Computed values

LDA run on Sn3S5Se (space group P3m1), P substituting for S (site 1 of 5), 1 in 20 (remark: doubtful) finished: net μ_spin per cell = 0.056 μ_B, maximum spin magnetic moment on a single atom = 0.014 μ_B
r2SCAN+rVV10 run on BaSrF2ClI (space group No. 6), Te at the Cl position (9-fold site), 25% Te doping finished: net μ_spin per cell = 1 μ_B, maximum spin magnetic moment on a single atom = 0.558 μ_B
GGA-PBE run on RbLaO2 (space group No. 166), P at the O position, sublattice concentration 1/14 finished: net μ_spin per cell = 1 μ_B
GGA-PBEsol run on akimotoite (MgSiO3) (space group R-3), Bi substituting for Mg, 1 in 8 finished: net μ_spin per cell = 0.999 μ_B
r²SCAN run on La4Ti3O12 (space group No. 148), Hf at the La position (6-fold site), sublattice concentration 1/8 finished: net μ_spin per cell = 1 μ_B, maximum spin magnetic moment on a single atom = 0.275 μ_B
GGA-PBEsol run on Zn2SeTe (space group R3m), Sb substituting for Zn (next to 1 Se and 3 Te), 1 in 14 finished: net μ_spin per cell = 0.926 μ_B, maximum spin magnetic moment on a single atom = 0.162 μ_B
LDA run on W4S3Se5 (space group No. 156), Cl at the Se position (site 1 of 5), 6.67% Cl doping (remark: doubtful) finished: net μ_spin per cell = 0.001 μ_B, maximum spin magnetic moment on a single atom = 0.000 μ_B
r2SCAN+D3(BJ) run on Al2TeSe (space group No. 156), Sb at the Te position (site 1 of 2), sublattice concentration 1/8 (remark: doubtful) finished: net μ_spin per cell = 0.333 μ_B, maximum spin magnetic moment on a single atom = 0.027 μ_B
rSCAN run on Hf2Zr3O10 (space group I4/mmm), N substituting for O (site 3 of 3), 10% N (remark: doubtful) finished: net μ_spin per cell = 1 μ_B
LDA run on Ge3Si3N8 (space group Pm), Al substituting for Ge (site 2 of 3), 1 in 6 (remark: doubtful) finished: net μ_spin per cell = 0.000 μ_B, maximum spin magnetic moment on a single atom = 0.000 μ_B
GGA-PBE run on KInS2 (space group No. 166), neutral interstitial F atom, supercell size: 28 atoms finished: net μ_spin per cell = 1 μ_B, maximum spin magnetic moment on a single atom = 0.056 μ_B
r²SCAN run on Na2FeO4 (space group No. 63), neutral Na vacancy defect (6-fold site), supercell size: 28 atoms finished: net μ_spin per cell = 7 μ_B, maximum spin magnetic moment on a single atom = 1.212 μ_B
PBE+D3(BJ) run on Mo4S5Se3 (space group No. 156), Bi at the S position (site 5 of 5), sublattice concentration 1/15 (remark: doubtful) finished: net μ_spin per cell = 0.439 μ_B, maximum spin magnetic moment on a single atom = 0.063 μ_B
vdW-DF-C09 run on MgCr2S4 (space group Fd-3m), Pd substituting for Cr, 25% Pd (remark: doubtful: the moment doesn't fit the electron count, so bands are partly filled on this k-mesh) finished: net μ_spin per cell = 8.443 μ_B, maximum spin magnetic moment on a single atom = 2.801 μ_B
vdW-DF-cx run on Ga2AlN3 (space group P3m1), C substituting for N (next to 3 Al and 1 Ga), 1 in 12 (remark: doubtful) finished: net μ_spin per cell = 0.493 μ_B, maximum spin magnetic moment on a single atom = 0.255 μ_B
GGA-PBE run on β-InSe, neutral In vacancy defect, supercell size: 32 atoms (remark: doubtful: the moment doesn't fit the electron count, so bands are partly filled on this k-mesh) finished: net μ_spin per cell = 0.555 μ_B, maximum spin magnetic moment on a single atom = 0.029 μ_B
r²SCAN run on AlGaB4N6 (space group Pm), Zn substituting for B (site 1 of 4), 1 in 8 finished: net μ_spin per cell = 0.961 μ_B, maximum spin magnetic moment on a single atom = 0.249 μ_B
r2SCAN+rVV10 run on zincblende AlN, neutral interstitial H atom, supercell size: 54 atoms (remark: doubtful) finished: net μ_spin per cell = 0.333 μ_B, maximum spin magnetic moment on a single atom = 0.001 μ_B
LDA run on rutile TiO2 (space group P42/mnm), neutral Ti vacancy, 24-atom cell finished: net μ_spin per cell = 4.001 μ_B, maximum spin magnetic moment on a single atom = 0.801 μ_B
GGA-PBEsol run on calcite-type ScBO3 (space group No. 167), N at the O position, 8.33% N doping finished: net μ_spin per cell = 1 μ_B, maximum spin magnetic moment on a single atom = 0.279 μ_B
LDA run on ZrSnS4 (space group P-3m1), neutral S vacancy (next to 3 Zr), 24-atom cell (remark: doubtful) finished: net μ_spin per cell = 0.440 μ_B, maximum spin magnetic moment on a single atom = 0.133 μ_B
LDA run on Ga4TeSe2S (space group No. 156), Ge at the Ga position (site 3 of 4), sublattice concentration 1/16 (remark: doubtful) finished: net μ_spin per cell = 0.136 μ_B, maximum spin magnetic moment on a single atom = 0.023 μ_B
LDA run on Al3InN4 (space group No. 215), Cd at the In position, sublattice concentration 1/4 finished: net μ_spin per cell = 1 μ_B, maximum spin magnetic moment on a single atom = 0.134 μ_B
GGA-PBEsol run on cubic AlP, Ge at the Al position, sublattice concentration 1/16 (remark: doubtful) finished: net μ_spin per cell = 0.203 μ_B, maximum spin magnetic moment on a single atom = 0.017 μ_B